Calculated properties

The recoil ejection of CuS from the surface of (111) surface of copper, initially bare, with 1.5 sulfur atoms added per square nanometer (CuS kicked as a unit along the outward surface normal, shared ligands included, bound by 9 Cu-Cu and 2 S-Cu bonds, Cu 1.60 Å below the topmost atom, 0.66 nm² supercell, T = 0 K, one 9.019 eV recoil trajectory) was studied in r²SCAN molecular dynamics, where its instantaneous restoring force experienced by the CuS moiety at time 13.61 fs equals 2.57 eV/Å, its instantaneous restoring force experienced by the CuS moiety at time 26.54 fs equals 2.93 eV/Å, its instantaneous restoring force experienced by the CuS moiety at time 39.99 fs equals 2.61 eV/Å, its instantaneous restoring force experienced by the CuS moiety at time 57.45 fs equals 2.14 eV/Å, its instantaneous restoring force experienced by the CuS moiety at time 74.33 fs equals 1.89 eV/Å and its instantaneous restoring force experienced by the CuS moiety at time 95.02 fs equals 1.10 eV/Å.